First-principles data

cubic TcO<sub>3</sub> (space group Pm-3m) was studied in PET-MAD-S 1.6 (machine-learned potential), where its average volume per atom equals 13 Å³/atom.